Computed values

Within GGA-PBEsol, AlAg8 in I4/mmm, No. 139 (-3% biaxial strain in the (110) plane) is found to have a density of states within about 0.2 eV of the Fermi energy of 0.277 states/eV per atom and a mean biaxial stress (tension positive) of -3.501 GPa.
CuSi in Immm, No. 71 (at 10 GPa) was studied in GAM, where its density of states within about 0.2 eV of the Fermi energy equals 0.248 states/eV per atom.
Pd in Fm-3m, No. 225 (+2.4% uniaxial strain along [110]) was studied in vdW-DF3-opt1, where its density of states within about 0.2 eV of the Fermi energy equals 2.227 states/eV per atom and its ⟨vF⟩ equals 2.901 10⁵ m/s.
Within rev-vdW-DF2, In4TaHf in P4/mmm, No. 123 (-1% biaxial strain in the (001) plane) is found to have a density of states within about 0.2 eV of the Fermi energy of 0.442 states/eV per atom, a strain energy of 2.467 meV per atom and a mean biaxial stress (tension positive) of -1.862 GPa.
YLaCd4 in F-43m, No. 216 (on the lattice of Mg4LaY) was studied in HSE06, where its density of states within about 0.2 eV of the Fermi energy equals 0.651 states/eV per atom.
CuZr4 in I4/mmm, No. 139 (on the lattice of Zr4Ag) was studied in r²SCAN+SOC, where its density of states within about 0.2 eV of the Fermi energy equals 0.992 states/eV per atom.
Within HSE12s, PtCrS2 in R-3m, No. 166 (remark: doubtful: it relaxed to a cell whose proportions differ from the given one's by over 8%) is found to have a density of states within about 0.2 eV of the Fermi energy of 0.200 states/eV per atom, a spin polarisation near the Fermi level of 17.34 % and a largest atomic spin magnetic moment of 2.944 μB.
InAgZr2 in Pmmm, No. 47 was studied in LDA, where its density of states within about 0.2 eV of the Fermi energy equals 0.837 states/eV per atom and its ⟨vF⟩ equals 4.484 10⁵ m/s.
Within vdW-DF3-opt1, W3Ta2C5 in Amm2, No. 38 is found to have a density of states within about 0.2 eV of the Fermi energy of 0.521 states/eV per atom.
Within HISS, CuPdLa2Ge2 in P-6m2, No. 187 (+0.8% uniaxial strain along [1-100]) is found to have a density of states within about 0.2 eV of the Fermi energy of 0.325 states/eV per atom, a strain energy of 0.443 meV per atom and a σ (uniaxial, tension positive) of 0.866 GPa.
Within PBEsol+SOC, Co4TiSc in F-43m, No. 216 (on the lattice of ScHfCo4) is found to have a density of states within about 0.2 eV of the Fermi energy of 1.304 states/eV per atom, a largest atomic spin magnetic moment of 0.858 μB and a magnitude of the largest atomic orbital magnetic moment of 0.057 μB.
Within HSE06, Ga2CdZr in P4/mmm, No. 123 is found to have a density of states within about 0.2 eV of the Fermi energy of 0.258 states/eV per atom, a shear modulus (VRH average) of 55.84 GPa, a modulus of elasticity (Hill average) of 141.2 GPa, a stiffness matrix element C11 of 169.9 GPa, a stiffness matrix element C12 of 66.81 GPa and a stiffness matrix element C13 of 59.34 GPa.